Relaxed structures from a DFT study of these cases:
- tetrakis(dimethylamido)hafnium adsorbed on a full inhibitor layer of diethyl disulfide (bound by Et2S2 → 2 C2H5S*; 2.7 per nm²) on bare W(110)
- the reaction Hf(NMe2)4 → C8H23HfN4* + H* (by C-H scission; Hf(NMe2)4 = tetrakis(dimethylamido)hafnium) at a full inhibitor layer of diethyl disulfide (bound by Et2S2 → 2 C2H5S*; 2.7 per nm²) on bare W(110)
- the reaction [C2H5S]* + Hf(NMe2)4 → NMe2* + [C2H5S]Hf(NMe2)3 (Hf(NMe2)4 = tetrakis(dimethylamido)hafnium) at a full inhibitor layer of diethyl disulfide (bound by Et2S2 → 2 C2H5S*; 2.7 per nm²) on bare W(110)
- the reaction Hf(NMe2)4 → Hf(NMe2)3* + NMe2* (Hf(NMe2)4 = tetrakis(dimethylamido)hafnium) at a full inhibitor layer of diethyl disulfide (bound by Et2S2 → 2 C2H5S*; 2.7 per nm²) on bare W(110)
- tetrakis(dimethylamido)hafnium adsorbed on a full inhibitor layer of diethyl disulfide (bound by Et2S2 → 2 C2H5S*; 2.7 per nm²), less one molecule per cell, on bare W(110)
- the reaction Hf(NMe2)4 → Hf(NMe2)3* + NMe2* (Hf(NMe2)4 = tetrakis(dimethylamido)hafnium) at a full inhibitor layer of diethyl disulfide (bound by Et2S2 → 2 C2H5S*; 2.7 per nm²), less one molecule per cell, on bare W(110)
- the reaction Hf(NMe2)4 → C8H23HfN4* + H* (by C-H scission; Hf(NMe2)4 = tetrakis(dimethylamido)hafnium) at a full inhibitor layer of diethyl disulfide (bound by Et2S2 → 2 C2H5S*; 2.7 per nm²), less one molecule per cell, on bare W(110)
- the reaction [C2H5S]* + Hf(NMe2)4 → NMe2* + [C2H5S]Hf(NMe2)3 (Hf(NMe2)4 = tetrakis(dimethylamido)hafnium) at a full inhibitor layer of diethyl disulfide (bound by Et2S2 → 2 C2H5S*; 2.7 per nm²), less one molecule per cell, on bare W(110)

They can include metastable forms and reference structures, such as a clean host or a free molecule. Learned potentials proposed many of the starting structures, and made any amorphous part.

A slab (C12H30S6W84), relaxed in r2SCAN+rVV10 with the first 42 atoms held:
132
Lattice="12.9382 0 0 -5.9863 11.47 0 0 0 25" pbc="T T F"
W 3.862 0.273 6
W 11.586 0.819 6
W 6.373 1.365 6
W 1.159 1.912 6
W 8.883 2.458 6
W 3.669 3.004 6
W -1.545 3.55 6
W 6.179 4.096 6
W 0.965 4.643 6
W 8.69 5.189 6
W 3.476 5.735 6
W -1.738 6.281 6
W 5.986 6.827 6
W 0.772 7.374 6
W 8.497 7.92 6
W 3.283 8.466 6
W -1.931 9.012 6
W 5.793 9.558 6
W 0.579 10.104 6
W -4.635 10.651 6
W 3.09 11.197 6
W 0 0 8.235
W 7.724 0.546 8.235
W 2.51 1.092 8.235
W 10.235 1.639 8.235
W 5.021 2.185 8.235
W -0.193 2.731 8.235
W 7.531 3.277 8.235
W 2.317 3.823 8.235
W 10.042 4.37 8.235
W 4.828 4.916 8.235
W -0.386 5.462 8.235
W 7.338 6.008 8.235
W 2.124 6.554 8.235
W -3.09 7.101 8.235
W 4.635 7.647 8.235
W -0.579 8.193 8.235
W 7.145 8.739 8.235
W 1.931 9.285 8.235
W -3.283 9.832 8.235
W 4.441 10.378 8.235
W -0.772 10.924 8.235
W 1.162 1.929 10.442
W 3.28 8.448 10.435
W 3.859 0.281 10.476
W 11.596 0.826 10.465
W 6.369 1.356 10.501
W 8.892 2.465 10.47
W 3.663 2.992 10.455
W -1.545 3.559 10.48
W 6.181 4.088 10.486
W 0.956 4.639 10.486
W 8.676 5.183 10.456
W 3.476 5.728 10.474
W -1.759 6.28 10.463
W 5.989 6.829 10.468
W 0.764 7.365 10.479
W 8.493 7.922 10.476
W -1.916 9.032 10.49
W 5.788 9.552 10.472
W 0.592 10.104 10.454
W -4.633 10.652 10.477
W 3.097 11.194 10.471
W 7.804 0.585 12.647
W 2.516 1.133 12.633
W -0.189 2.694 12.646
W 4.802 4.919 12.586
W -3.075 7.096 12.62
W -0.612 8.15 12.617
W 1.927 9.242 12.635
W 4.474 10.4 12.6
W 6.93 11.436 12.61
W 10.237 1.613 12.671
W 5.036 2.217 12.704
W 7.512 3.302 12.727
W 2.309 3.808 12.687
W 10.034 4.38 12.666
W -0.394 5.486 12.715
W 7.335 6.005 12.671
W 2.144 6.59 12.66
W 4.618 7.636 12.665
W 7.165 8.768 12.684
W -3.324 9.761 12.703
W -0.75 10.916 12.772
S 11.105 3.086 14.442
S 1.033 10.605 14.396
S -2.518 11.258 14.383
S 1.284 5.183 14.469
S 6.251 7.351 14.461
S 6.25 2.657 14.776
H 5.155 4.815 15.111
C 5.562 4.045 15.78
H 11.648 0.567 15.853
H 6.301 9.235 15.928
H 9.594 2.071 16.002
H 1.288 6.998 16.023
C 10.615 2.439 16.13
H 3.659 3.111 16.136
C 1.663 5.977 16.112
C 6.521 8.181 16.114
H 3.361 11.102 16.066
H 2.753 6 16.175
C 1.231 10.815 16.224
C -2.461 11.208 16.225
H 6.406 4.493 16.309
H 7.586 8.066 16.325
H 2.882 9.43 16.343
H 6.958 0.387 16.42
H 1.924 1.157 16.431
H -4.592 10.946 16.445
H 4.329 0.421 16.505
H -2.185 10.182 16.478
C 11.593 1.381 16.582
C 2.654 10.466 16.603
H -0.343 1.801 16.687
C 4.49 3.526 16.716
H 0.496 10.153 16.685
C 2.181 0.155 16.779
H 10.606 3.314 16.782
H 4.578 7.647 16.876
H -0.071 5.166 17.104
C 1.013 5.196 17.234
C 5.626 7.574 17.173
H 1.382 4.17 17.262
H 4.102 4.329 17.348
H 5.86 6.521 17.337
H 4.883 2.743 17.37
H 11.289 0.966 17.547
H 2.803 10.602 17.677
H 2.205 0.158 17.872
H 5.747 8.1 18.123
H 1.228 5.663 18.199

A slab (C12H30S6W84), relaxed in r2SCAN+rVV10 with the first 42 atoms held:
132
Lattice="12.9382 0 0 -5.9863 11.47 0 0 0 25" pbc="T T F"
W 3.862 0.273 6
W 11.586 0.819 6
W 6.373 1.365 6
W 1.159 1.912 6
W 8.883 2.458 6
W 3.669 3.004 6
W -1.545 3.55 6
W 6.179 4.096 6
W 0.965 4.643 6
W 8.69 5.189 6
W 3.476 5.735 6
W -1.738 6.281 6
W 5.986 6.827 6
W 0.772 7.374 6
W 8.497 7.92 6
W 3.283 8.466 6
W -1.931 9.012 6
W 5.793 9.558 6
W 0.579 10.104 6
W -4.635 10.651 6
W 3.09 11.197 6
W 0 0 8.235
W 7.724 0.546 8.235
W 2.51 1.092 8.235
W 10.235 1.639 8.235
W 5.021 2.185 8.235
W -0.193 2.731 8.235
W 7.531 3.277 8.235
W 2.317 3.823 8.235
W 10.042 4.37 8.235
W 4.828 4.916 8.235
W -0.386 5.462 8.235
W 7.338 6.008 8.235
W 2.124 6.554 8.235
W -3.09 7.101 8.235
W 4.635 7.647 8.235
W -0.579 8.193 8.235
W 7.145 8.739 8.235
W 1.931 9.285 8.235
W -3.283 9.832 8.235
W 4.441 10.378 8.235
W -0.772 10.924 8.235
W 8.694 5.179 10.443
W 3.289 8.452 10.428
W 3.843 0.285 10.456
W 11.581 0.831 10.454
W 6.372 1.354 10.491
W 1.164 1.913 10.472
W 8.875 2.449 10.485
W 3.668 2.994 10.457
W -1.541 3.561 10.485
W 6.176 4.097 10.48
W 0.96 4.641 10.48
W 3.48 5.731 10.479
W -1.752 6.289 10.472
W 5.994 6.833 10.467
W 0.77 7.371 10.485
W 8.498 7.919 10.481
W -1.918 9.009 10.452
W 5.795 9.561 10.48
W 0.585 10.109 10.471
W -4.64 10.649 10.471
W 3.09 11.183 10.475
W 10.226 1.603 12.642
W 7.527 3.307 12.637
W 4.816 4.9 12.597
W -3.081 7.107 12.622
W 1.953 9.277 12.634
W -3.299 9.79 12.643
W 4.452 10.394 12.624
W -0.8 10.926 12.608
W 2.532 1.125 12.67
W 5 2.159 12.701
W -0.204 2.724 12.653
W 2.297 3.801 12.684
W 10.041 4.376 12.678
W -0.387 5.516 12.698
W 7.348 5.981 12.664
W 2.157 6.581 12.661
W 4.618 7.648 12.654
W -0.599 8.188 12.69
W 7.138 8.715 12.683
W 6.925 11.433 12.65
W 7.754 0.567 12.76
S 1.278 5.15 14.438
S 0.362 9.76 14.367
S -4.347 11.092 14.408
S 6.666 1.975 14.518
S 11.102 3 14.475
S 6.222 7.201 14.455
H -4.088 8.082 15.663
H 2.408 2.186 15.834
H 8.105 3.408 15.844
H 9.635 1.713 15.904
H 3.565 6.474 15.869
H 11.321 1.188 16.023
C 10.661 2.059 16.038
C 7.11 2.997 16.027
H 6.392 3.819 16.005
H 6.532 8.985 16.049
H 0.714 1.829 16.145
C 6.745 7.915 16.117
C 2.004 0.098 16.179
H 3.585 4.746 16.218
C 1.615 5.622 16.209
H 2.362 8.702 16.234
C 0.488 9.776 16.23
H 1.104 6.577 16.344
H 2.537 10.448 16.27
H -2.932 11.297 16.311
C 1.736 1.564 16.43
H 8.384 6.53 16.355
C 8.197 7.606 16.4
C 3.1 5.692 16.475
H 0.059 10.734 16.53
H -0.157 8.965 16.572
C 1.933 9.619 16.645
H 1.113 4.857 16.806
H 6.067 7.458 16.841
H -4.606 10.911 16.79
H 10.208 3.823 17.2
H 7.725 1.323 17.252
C 7.025 2.161 17.286
C 10.843 2.936 17.258
H -1.061 3.272 17.349
H 6.018 1.759 17.42
H 8.475 7.964 17.395
H 1.875 1.797 17.49
H 3.285 5.901 17.532
H 2.013 9.587 17.736
H 10.581 2.387 18.167
H 7.268 2.767 18.163

A slab (C12H30S6W84), relaxed in r2SCAN+rVV10 with the first 42 atoms held:
132
Lattice="12.9382 0 0 -5.9863 11.47 0 0 0 25" pbc="T T F"
W 3.862 0.273 6
W 11.586 0.819 6
W 6.373 1.365 6
W 1.159 1.912 6
W 8.883 2.458 6
W 3.669 3.004 6
W -1.545 3.55 6
W 6.179 4.096 6
W 0.965 4.643 6
W 8.69 5.189 6
W 3.476 5.735 6
W -1.738 6.281 6
W 5.986 6.827 6
W 0.772 7.374 6
W 8.497 7.92 6
W 3.283 8.466 6
W -1.931 9.012 6
W 5.793 9.558 6
W 0.579 10.104 6
W -4.635 10.651 6
W 3.09 11.197 6
W 0 0 8.235
W 7.724 0.546 8.235
W 2.51 1.092 8.235
W 10.235 1.639 8.235
W 5.021 2.185 8.235
W -0.193 2.731 8.235
W 7.531 3.277 8.235
W 2.317 3.823 8.235
W 10.042 4.37 8.235
W 4.828 4.916 8.235
W -0.386 5.462 8.235
W 7.338 6.008 8.235
W 2.124 6.554 8.235
W -3.09 7.101 8.235
W 4.635 7.647 8.235
W -0.579 8.193 8.235
W 7.145 8.739 8.235
W 1.931 9.285 8.235
W -3.283 9.832 8.235
W 4.441 10.378 8.235
W -0.772 10.924 8.235
W 3.686 2.991 10.439
W -1.771 6.292 10.445
W -1.91 9.018 10.445
W 3.852 0.276 10.465
W 11.587 0.853 10.456
W 6.376 1.359 10.488
W 1.16 1.915 10.477
W 8.888 2.466 10.475
W -1.541 3.563 10.499
W 6.179 4.079 10.473
W 0.961 4.645 10.466
W 8.678 5.189 10.468
W 3.469 5.727 10.503
W 5.995 6.826 10.476
W 0.769 7.366 10.471
W 8.494 7.938 10.472
W 3.279 8.434 10.466
W 5.797 9.573 10.473
W 0.587 10.107 10.472
W -4.639 10.653 10.476
W 3.088 11.185 10.47
W 2.547 1.114 12.641
W 10.211 1.597 12.617
W 2.335 3.758 12.592
W -0.416 5.526 12.609
W 7.357 6.018 12.614
W -3.089 7.084 12.605
W 4.68 7.716 12.641
W -0.598 8.167 12.614
W 4.458 10.38 12.612
W -0.006 0.035 12.651
W 7.773 0.562 12.662
W 5.019 2.182 12.694
W 7.528 3.294 12.696
W 10.021 4.377 12.72
W 4.808 4.938 12.666
W 7.131 8.687 12.704
W 1.927 9.239 12.662
W -3.226 9.821 12.661
W -0.797 10.916 12.676
W -0.186 2.751 12.78
W 2.109 6.548 12.821
S 0.948 4.613 14.347
S -4.864 10.249 14.353
S 0.858 10.532 14.392
S 10.941 2.942 14.512
S 3.967 6.365 14.482
S 6.396 2.46 14.72
H 5.688 4.649 15.406
H 5.799 8.517 15.678
H 9.221 1.878 15.788
H 10.767 1.009 15.901
H 6.594 6.96 15.858
C 10.29 1.987 15.983
C 6.054 3.788 15.963
H 3.234 10.775 16.044
H 3.085 0.09 16.097
H 1.595 1.033 16.148
H 8.083 4.489 16.081
H 0.48 3.268 16.232
C 0.699 4.333 16.171
C 4.458 6.919 16.207
C -4.7 10.372 16.191
C 1.086 10.804 16.218
C 5.804 7.596 16.265
H 6.93 0.406 16.36
H -0.196 4.904 16.425
C 2.087 0.138 16.538
H 3.646 7.578 16.516
H 2.519 9.228 16.479
H -4.213 9.444 16.496
H 5.252 3.398 16.597
H 2.803 4.21 16.593
C 2.447 10.305 16.637
H 7.218 10.4 16.578
H 0.268 10.256 16.688
C 7.301 4.122 16.752
H 4.426 6.01 16.81
H 2.086 5.795 16.926
C 1.915 4.721 16.972
C 10.578 2.681 17.297
H 7.684 3.246 17.282
H 10.214 3.71 17.288
H 6.053 7.831 17.306
H -1.293 2.696 17.521
H 7.093 4.9 17.493
H 2.186 0.236 17.622
H 2.627 10.519 17.694
H 1.777 4.439 18.02
H 10.072 2.154 18.112

A slab (C20H54HfN4S6W84), relaxed in r2SCAN+rVV10 with the first 42 atoms held:
169
Lattice="12.9382 0 0 -5.9863 11.47 0 0 0 30" pbc="T T F"
W 3.862 0.273 6
W 11.586 0.819 6
W 6.373 1.365 6
W 1.159 1.912 6
W 8.883 2.458 6
W 3.669 3.004 6
W -1.545 3.55 6
W 6.179 4.096 6
W 0.965 4.643 6
W 8.69 5.189 6
W 3.476 5.735 6
W -1.738 6.281 6
W 5.986 6.827 6
W 0.772 7.374 6
W 8.497 7.92 6
W 3.283 8.466 6
W -1.931 9.012 6
W 5.793 9.558 6
W 0.579 10.104 6
W -4.635 10.651 6
W 3.09 11.197 6
W 0 0 8.235
W 7.724 0.546 8.235
W 2.51 1.092 8.235
W 10.235 1.639 8.235
W 5.021 2.185 8.235
W -0.193 2.731 8.235
W 7.531 3.277 8.235
W 2.317 3.823 8.235
W 10.042 4.37 8.235
W 4.828 4.916 8.235
W -0.386 5.462 8.235
W 7.338 6.008 8.235
W 2.124 6.554 8.235
W -3.09 7.101 8.235
W 4.635 7.647 8.235
W -0.579 8.193 8.235
W 7.145 8.739 8.235
W 1.931 9.285 8.235
W -3.283 9.832 8.235
W 4.441 10.378 8.235
W -0.772 10.924 8.235
W 3.289 8.463 10.427
W 3.854 0.281 10.473
W 11.597 0.84 10.466
W 6.367 1.362 10.486
W 1.161 1.913 10.491
W 8.896 2.474 10.477
W 3.679 3 10.456
W -1.542 3.545 10.502
W 6.174 4.084 10.471
W 0.96 4.622 10.465
W 8.691 5.195 10.472
W 3.474 5.733 10.477
W -1.762 6.267 10.483
W 5.983 6.829 10.456
W 0.777 7.374 10.466
W 8.503 7.922 10.46
W -1.93 9.012 10.486
W 5.796 9.568 10.467
W 0.576 10.113 10.475
W -4.638 10.655 10.467
W 3.091 11.191 10.468
W 7.764 0.564 12.647
W 2.563 1.075 12.641
W 10.201 1.596 12.627
W 2.337 3.822 12.636
W -0.333 5.469 12.62
W 7.329 6.022 12.55
W 2.117 6.602 12.597
W 4.653 7.693 12.648
W -0.596 8.125 12.639
W 7.148 8.717 12.649
W 4.45 10.374 12.592
W 5.025 2.198 12.691
W 7.501 3.282 12.68
W 4.772 4.953 12.693
W -3.059 7.103 12.727
W 1.93 9.266 12.65
W -3.207 9.786 12.66
W -0.788 10.907 12.715
W -5.934 11.459 12.667
W -0.188 2.704 12.756
W 9.963 4.388 12.806
S 0.93 10.572 14.414
S 0.823 4.304 14.471
H 7.487 5.483 14.518
N 9.62 5.872 14.47
S 10.76 2.856 14.578
S 4.895 6.488 14.701
S 7.543 10.088 14.661
S 6.337 2.51 14.756
H 2.074 0.888 15.041
H -0.275 7.871 14.982
H -1.329 5.769 15.119
C 8.315 5.937 15.124
H 3.459 1.971 15.352
H 8.048 6.95 15.44
H 2.697 7.175 15.405
H 5.347 9.499 15.439
C -2.322 5.904 15.539
H 11.598 0.463 15.836
C 2.788 1.23 15.812
H 9.584 1.194 15.849
H 8.738 2.73 15.807
H 5.905 4.692 15.796
H 2.998 5.465 15.755
C 3.422 6.463 15.818
Hf -2.788 9.709 15.808
H 3.443 10.663 15.827
C 9.699 2.262 16.012
H 8.283 5.273 16.001
C 6.226 9.892 15.958
H 0.39 2.622 16.141
C 5.821 3.662 16.131
H -2.336 6.857 16.076
C -0.132 7.974 16.069
C 0.422 3.708 16.217
H 0.858 8.418 16.221
C 1.341 10.94 16.193
H 7.301 0.557 16.265
H 4.758 3.453 16.282
H -2.525 5.102 16.257
N 3.5 0.128 16.402
H -0.591 4.066 16.387
H -0.085 6.944 16.458
H 2.661 9.257 16.524
C 2.681 10.346 16.542
H 2.181 1.745 16.571
C 5.994 11.243 16.59
N -1.189 8.725 16.694
H 6.599 9.145 16.658
H 0.512 10.515 16.758
H -0.027 0.188 16.977
H 2.401 3.903 17.097
H 5.1 1.241 17.18
C 3.844 6.823 17.229
H 7.629 3.833 17.325
C 1.369 4.205 17.283
H 4.367 7.782 17.251
C 10.23 2.567 17.395
C 6.617 3.435 17.404
H 1.34 5.292 17.367
H 9.198 7.156 17.378
H 5.28 11.182 17.415
C 4.3 0.576 17.518
H 11.23 2.162 17.548
N -3.946 9.256 17.48
H 2.985 10.667 17.543
H 10.26 3.637 17.607
H 4.521 6.068 17.637
H 6.701 2.378 17.666
H 2.977 6.896 17.892
H 7.637 7.701 18
C 8.718 7.924 17.979
H -1.232 11.205 18.041
H 9.569 2.108 18.137
C -1.034 8.589 18.132
H -4.247 11.232 18.136
H 3.689 1.136 18.245
H 6.13 3.946 18.241
H 1.07 3.786 18.25
H -1.096 7.531 18.439
H -0.046 8.952 18.461
C -4.405 10.208 18.469
H -1.799 9.144 18.672
H 7.463 10.079 18.697
H -3.857 7.809 19.013
H -3.868 10.073 19.425

A slab (C20H54HfN4S6W84), relaxed in r2SCAN+rVV10 with the first 42 atoms held:
169
Lattice="12.9382 0 0 -5.9863 11.47 0 0 0 30" pbc="T T F"
W 3.862 0.273 6
W 11.586 0.819 6
W 6.373 1.365 6
W 1.159 1.912 6
W 8.883 2.458 6
W 3.669 3.004 6
W -1.545 3.55 6
W 6.179 4.096 6
W 0.965 4.643 6
W 8.69 5.189 6
W 3.476 5.735 6
W -1.738 6.281 6
W 5.986 6.827 6
W 0.772 7.374 6
W 8.497 7.92 6
W 3.283 8.466 6
W -1.931 9.012 6
W 5.793 9.558 6
W 0.579 10.104 6
W -4.635 10.651 6
W 3.09 11.197 6
W 0 0 8.235
W 7.724 0.546 8.235
W 2.51 1.092 8.235
W 10.235 1.639 8.235
W 5.021 2.185 8.235
W -0.193 2.731 8.235
W 7.531 3.277 8.235
W 2.317 3.823 8.235
W 10.042 4.37 8.235
W 4.828 4.916 8.235
W -0.386 5.462 8.235
W 7.338 6.008 8.235
W 2.124 6.554 8.235
W -3.09 7.101 8.235
W 4.635 7.647 8.235
W -0.579 8.193 8.235
W 7.145 8.739 8.235
W 1.931 9.285 8.235
W -3.283 9.832 8.235
W 4.441 10.378 8.235
W -0.772 10.924 8.235
W 3.29 8.462 10.432
W 3.852 0.277 10.467
W 11.598 0.839 10.457
W 6.369 1.361 10.48
W 1.164 1.917 10.48
W 8.894 2.477 10.468
W 3.681 3 10.451
W -1.545 3.548 10.5
W 6.177 4.086 10.473
W 0.959 4.623 10.472
W 8.691 5.201 10.484
W 3.474 5.728 10.478
W -1.758 6.266 10.496
W 5.987 6.828 10.468
W 0.776 7.372 10.467
W 8.508 7.92 10.474
W -1.929 9.004 10.484
W 5.798 9.564 10.466
W 0.576 10.108 10.471
W -4.637 10.646 10.466
W 3.091 11.191 10.464
W 0.063 0.012 12.641
W 7.759 0.568 12.63
W 2.557 1.057 12.631
W 10.192 1.602 12.604
W 2.329 3.803 12.648
W -0.332 5.47 12.636
W 7.319 6.024 12.576
W 2.114 6.6 12.592
W -0.6 8.128 12.639
W 4.442 10.374 12.583
W 5.003 2.183 12.676
W -0.198 2.698 12.745
W 7.493 3.289 12.671
W 4.753 4.951 12.694
W 4.649 7.691 12.653
W 7.122 8.727 12.682
W 1.932 9.27 12.651
W -3.214 9.795 12.662
W -0.784 10.907 12.707
W 9.969 4.396 12.8
W -3.069 7.111 12.77
S 0.915 10.591 14.418
S 0.831 4.195 14.486
N 9.683 5.825 14.492
S 10.745 2.818 14.577
S 6.27 2.574 14.721
H 7.512 6.079 14.659
S 4.686 6.486 14.713
S 7.169 10.183 14.691
H 4.884 10.828 14.986
C 8.407 5.676 15.194
H -1.251 5.863 15.159
H -0.656 7.887 15.178
H 2.594 7.477 15.373
H 4.06 0.52 15.547
H 8.206 4.634 15.457
H 2.579 5.721 15.632
C -2.256 5.841 15.569
H 8.695 2.344 15.677
C 5.589 10.309 15.658
H 5.969 4.734 15.837
C 3.164 6.628 15.766
H 9.842 1.024 15.883
H 5.204 9.311 15.863
Hf -3.272 9.574 15.862
C 9.716 2.1 15.976
H 0.837 2.323 15.982
H 7.413 0.757 16.07
H 2.978 1.776 16.114
H 4.622 3.629 16.09
C 5.712 3.708 16.084
H 8.428 6.299 16.088
H 6.722 8.081 16.114
C 0.619 3.378 16.164
H -2.358 4.944 16.186
H -2.414 6.712 16.21
C -0.427 8.202 16.205
H 0.57 8.647 16.178
H 3.177 10.303 16.19
C 1.209 11.169 16.169
C 3.503 0.861 16.429
H -0.441 3.487 16.385
H 12.198 0.65 16.63
H 0.233 11.058 16.636
N -1.424 9.116 16.711
H -0.354 7.283 16.814
C 2.319 10.409 16.853
C 5.851 11.126 16.902
N -3.377 11.302 16.913
H 2.547 3.921 17.002
C 7.164 7.964 17.098
N 8.579 8.3 17.099
H 4.237 1.143 17.201
C 1.484 3.993 17.239
C 3.563 6.838 17.214
H 2.021 9.409 17.166
H 4.173 7.737 17.329
C 10.044 2.587 17.371
C 6.329 3.287 17.404
H 7.411 3.438 17.399
H 1.235 5.045 17.392
H 7.011 6.912 17.384
H 9.836 3.65 17.502
H 6.62 10.652 17.51
H 4.951 11.233 17.511
H 6.137 2.237 17.633
H 11.084 2.403 17.642
H 4.141 5.991 17.592
H 2.637 10.952 17.748
H 2.675 6.951 17.844
H 6.594 8.557 17.83
H 1.29 0.99 18.102
H 9.42 2.044 18.09
C -1.074 9.482 18.074
H -0.097 9.978 18.14
C 2.02 0.169 18.181
H 1.32 3.467 18.184
H 5.917 3.891 18.218
H 8.912 6.621 18.334
C -3.783 7.695 18.291
H -2.705 7.791 18.313
H -1.823 10.145 18.507
H -4.478 10.775 18.611
H -0.994 8.595 18.724
H 2.788 0.499 18.9
H -4.191 8.142 19.212

A slab (C20H54HfN4S6W84), relaxed in r2SCAN+rVV10 with the first 42 atoms held:
169
Lattice="12.9382 0 0 -5.9863 11.47 0 0 0 30" pbc="T T F"
W 3.862 0.273 6
W 11.586 0.819 6
W 6.373 1.365 6
W 1.159 1.912 6
W 8.883 2.458 6
W 3.669 3.004 6
W -1.545 3.55 6
W 6.179 4.096 6
W 0.965 4.643 6
W 8.69 5.189 6
W 3.476 5.735 6
W -1.738 6.281 6
W 5.986 6.827 6
W 0.772 7.374 6
W 8.497 7.92 6
W 3.283 8.466 6
W -1.931 9.012 6
W 5.793 9.558 6
W 0.579 10.104 6
W -4.635 10.651 6
W 3.09 11.197 6
W 0 0 8.235
W 7.724 0.546 8.235
W 2.51 1.092 8.235
W 10.235 1.639 8.235
W 5.021 2.185 8.235
W -0.193 2.731 8.235
W 7.531 3.277 8.235
W 2.317 3.823 8.235
W 10.042 4.37 8.235
W 4.828 4.916 8.235
W -0.386 5.462 8.235
W 7.338 6.008 8.235
W 2.124 6.554 8.235
W -3.09 7.101 8.235
W 4.635 7.647 8.235
W -0.579 8.193 8.235
W 7.145 8.739 8.235
W 1.931 9.285 8.235
W -3.283 9.832 8.235
W 4.441 10.378 8.235
W -0.772 10.924 8.235
W 11.572 0.847 10.425
W 8.672 5.176 10.44
W 3.269 8.469 10.443
W 3.864 0.257 10.501
W 6.372 1.368 10.476
W 1.185 1.907 10.454
W 8.878 2.462 10.482
W 3.668 2.996 10.456
W -1.539 3.562 10.467
W 6.181 4.088 10.493
W 0.956 4.637 10.499
W 3.479 5.733 10.476
W -1.752 6.266 10.472
W 5.993 6.84 10.468
W 0.772 7.365 10.479
W 8.495 7.933 10.504
W -1.921 9.014 10.463
W 5.795 9.558 10.482
W 0.587 10.117 10.477
W -4.636 10.631 10.475
W 3.087 11.2 10.474
W -0.011 0.027 12.604
W 2.521 1.171 12.607
W 10.242 1.619 12.617
W -0.191 2.682 12.636
W 9.989 4.36 12.64
W 4.812 4.899 12.574
W 2.157 6.609 12.637
W -3.088 7.083 12.599
W -0.583 8.152 12.575
W 4.465 10.38 12.557
W 7.767 0.531 12.677
W 5.03 2.14 12.711
W 7.514 3.269 12.749
W 2.316 3.818 12.697
W 7.345 6.001 12.663
W 4.62 7.651 12.661
W 1.912 9.274 12.701
W -0.776 10.932 12.688
W -0.379 5.455 12.77
W 7.149 8.725 12.782
W -3.218 9.788 12.803
S -1.413 3.811 14.392
S 6.193 7.19 14.45
S -5.027 10.396 14.438
S 1.532 5.252 14.549
N -1.77 10.17 14.462
H -1.065 8.106 14.61
S 1.964 10.763 14.818
S 6.197 2.547 14.889
H 3.469 0.596 15.016
H 11.015 0.952 14.975
H 5.343 4.767 15.024
H 4.313 10.204 14.973
C -1.279 9.014 15.217
C -2.136 11.147 15.469
H 9.47 1.565 15.584
C 3.673 10.863 15.59
C 10.23 0.793 15.726
H 0.167 1.447 15.67
H 3.456 6.076 15.712
C 5.337 3.952 15.756
H -0.384 9.276 15.784
H 4.304 3.629 15.881
H 2.086 7.172 15.891
H -2.055 8.649 15.907
H -2.573 5.856 16.029
C 2.396 6.129 15.967
H 8.568 8.116 16.003
H -0.872 6.298 16.137
H -1.255 11.43 16.065
C -1.236 4.18 16.212
C 6.477 7.646 16.242
H -2.85 10.736 16.195
C -5.483 10.858 16.206
H 6.122 8.669 16.339
H 6.401 10.586 16.276
C 0.691 0.87 16.436
H 1.738 1.161 16.4
H 8.25 6.44 16.402
H -0.197 3.951 16.452
C -1.627 5.606 16.517
C 7.932 7.464 16.606
H 3.592 10.365 16.562
H 10.69 0.946 16.705
H 11.049 3.453 16.694
H 3.741 1.824 16.784
H 5.818 6.995 16.814
H 6.942 4.87 16.87
H -4.898 10.232 16.881
Hf 6.729 0.55 16.978
C 5.969 4.412 17.05
H 2.068 9.198 17.093
H 8.369 2.997 17.186
H 2.287 4.427 17.293
C 2.077 5.5 17.305
H 0.645 8.185 17.331
H 0.293 1.141 17.419
H 5.323 5.148 17.537
H 1.029 5.638 17.576
H -1.74 5.757 17.595
H 6.094 3.579 17.739
H 8.102 7.674 17.667
C 1.212 9.032 17.746
C 3.95 1.854 17.851
N 0.38 10.213 17.866
N 8.331 1.079 18.076
N 5.313 1.475 18.139
C 8.738 2.471 18.072
H 9.832 2.556 18.068
H 2.686 5.953 18.094
H 3.745 2.878 18.2
H -1.314 9.024 18.273
H 3.227 1.196 18.363
H 1.586 8.707 18.73
C -0.766 9.883 18.693
H -1.452 10.723 18.766
H 10.113 0.316 18.901
H 8.37 3.004 18.963
C 9.029 0.334 19.096
H 2.682 10.778 19.142
C 5.564 1.69 19.555
H -0.455 9.597 19.71
H 6.567 1.373 19.834
H 5.443 2.752 19.824
H 8.894 0.788 20.091
H 4.848 1.126 20.172
